Calculated properties

Task: estimate the GGA-PBEsol result for a neutral Ga interstitial in CsFeGaF6 in P312 (27-atom cell, from the pure elements).
Answer: defect formation energy 2.52 eV

Task: estimate the LDA result for a Co-for-Mg substitution in MgAl2O4 in No. 63 (1 out of 6) (remark: doubtful: it includes the strain energy of another functional's geometry).
Answer: energy of substitution 4.74 eV

Task: estimate the optB88-vdW result for Hf6ZrNbN8 in No. 5.
Answer: D(E) averaged from about 0.4 eV below to about 0.4 eV above EF 0.302 states/eV per atom

Q: What does GAM give for a neutral vacant Ti site (site 5 of 5) in WTi5C4Si2 in No. 156 (48-site supercell)?
A: The D(E) averaged from about 0.4 eV below to about 0.4 eV above EF is 0.328 states/eV per atom.

Task: estimate the r²SCAN result for a Sn-for-Mg substitution in MgTi3C in No. 221 (1 out of 8).
Answer: D(E) averaged from about 0.4 eV below to about 0.4 eV above EF 0.589 states/eV per atom

Task: estimate the r2SCAN+D3(BJ) result for a (10-10)-oriented surface of Au2Zn3 in No. 164 (film thickness 11.1 Å).
Answer: E_surf 1.49 J m-2

Task: estimate the SevenNet-0 (machine-learned potential) result for Ta11Ru in No. 71.
Answer: VRH shear modulus G 18.82 GPa, Young's modulus (Voigt–Reuss–Hill average) 54.79 GPa, Poisson's ratio (Voigt–Reuss–Hill average) 0.456, longitudinal sound speed in the polycrystalline material 3.779 km s⁻¹, shear sound speed (polycrystalline) 1.078 km s⁻¹ and Debye temperature derived from elastic moduli 140.0 K

Q: What does r²SCAN give for a W-for-Nb substitution (15-fold site) in Nb6Zn7 in No. 166 (1 out of 24)?
A: The energy of substitution is 0.69 eV.

Task: estimate the PET-OMat-S (machine-learned potential) result for a Bi-for-Te substitution in stannite-type Cu2CdSiTe4 (1 out of 16).
Answer: energy of substitution 1.17 eV

Q: What does HSE give for the (010) surface of Li2ZrO3 in Cmmm (19.0 Å film)?
A: The E_vac − E_CBM is 1.73 eV.

Task: estimate the GGA-PBEsol result for CaRuNiGa2 in No. 119.
Answer: ΔHf -0.37 eV per atom

Q: What does r2SCAN+SOC give for TaWMo2 in P4/mmm?
A: The calculated energy band gap is 0.00 eV.

Task: estimate the r²SCAN result for a Cl-for-Se substitution in rock-salt MgSe (1 out of 27) (remark: doubtful).
Answer: energy of substitution 0.70 eV

Task: estimate the r²SCAN result for a P-for-S substitution (site 3 of 4) in PtSSe in No. 156 (25% P substitution).
Answer: D(E) averaged from about 0.4 eV below to about 0.4 eV above EF 0.197 states/eV per atom

Task: estimate the r²SCAN result for a (110)-oriented surface of ScNbP in No. 62 (film thickness 9.4 Å).
Answer: D(E) averaged from about 0.2 eV below to about 0.2 eV above EF 0.610 states/eV per atom

Q: What does HSE give for a neutral vacant Ge site in Sn2Ge3SiN8 in No. 160 (28-site supercell)?
A: The calculated largest gap near EF is 0.241 eV, the calculated E_LUMO − E_HOMO is 0.241 eV, the total magnetization of the cell is 4 μ_B and the maximum local spin moment is 0.551 μ_B.

Task: estimate the HSE06+D3(BJ) result for Ce2GeCl2 in No. 164.
Answer: magnetization M 0.40 Bohr magnetons per atom

Task: estimate the r²SCAN result for a neutral vacant Ta site (6-fold site) in Ti3Ta3C4Si2 in No. 164 (48-site supercell).
Answer: average nearest-neighbor outward relaxation at the defect site 0.067 Å and displacement d_max of the most displaced host atom 0.091 Å

Task: estimate the HISS+SOC result for a (100)-oriented surface of KBa2BiO5 in No. 71 (film thickness 8.6 Å).
Answer: E_vac − E_CBM 1.90 eV

Task: estimate the GGA-PBEsol result for a (100)-oriented surface of FeCoPt2 in No. 139 (film thickness 3.8 Å).
Answer: D(E) averaged from about 0.2 eV below to about 0.2 eV above EF 1.016 states/eV per atom, spin polarization ratio near the Fermi energy -64.02 % and maximum local spin moment 3.152 μ_B

Q: What does LDA give for a (100)-oriented surface of Cd3Zn3S4Se2 in No. 5 (film thickness 6.0 Å) (remark: doubtful: it includes the strain energy of another functional's geometry)?
A: The E_surf is 0.53 J m-2.

Q: What does PBEsol+D3(BJ) give for zinc-blende AlP in No. 216?
A: The static relative permittivity is 10.4.
Experiment gives it a static permittivity of 9.8 (zincblende).

Task: estimate the PET-MAD-S 1.6 (machine-learned potential) result for Mg4GaSn5 in No. 123.
Answer: V/N 23.2 Å^3/atom

Q: What does r²SCAN give for a Cu-for-Pt substitution in RuPtNi2Al4 in No. 123 (1 out of 4)?
A: The D(E) averaged from about 0.4 eV below to about 0.4 eV above EF is 0.373 states/eV per atom.

Q: What does HSE give for neutral interstitial Rh in Y3IrRhPtZn3 in No. 143 (27-site supercell)?
A: The D(E) averaged from about 0.4 eV below to about 0.4 eV above EF is 0.411 states/eV per atom.

Q: What does HSE give for a neutral vacant Pd site in RbKPdBr4 in No. 47 (28-site supercell) (remark: doubtful)?
A: The calculated largest gap near EF is 1.775 eV.

Q: What does GGA-PBEsol give for Mg3WN3 in No. 63?
A: The ΔHf is -0.69 eV per atom.

Task: estimate the r2SCAN+SOC result for a Bi-for-Sb substitution (3-fold site) in BaSb3 in No. 12 (1 out of 24).
Answer: D(E) averaged from about 0.4 eV below to about 0.4 eV above EF 0.169 states/eV per atom

Q: What does GGA-PBEsol give for a freestanding sheet of SnTeS4?
A: The E_vac − E_CBM is 5.19 eV.

Task: estimate the TM result for Cd2OTe in No. 122.
Answer: calculated energy band gap 0.00 eV

Task: estimate the r2SCAN+SOC result for Ni4Ga3Ge in No. 146.
Answer: D(E) averaged from about 0.4 eV below to about 0.4 eV above EF 0.276 states/eV per atom

Q: What does GGA-PBEsol give for a (100)-oriented surface of TaW4Mo4 in No. 139 (film thickness 18.9 Å)?
A: The D(E) averaged from about 0.2 eV below to about 0.2 eV above EF is 0.762 states/eV per atom.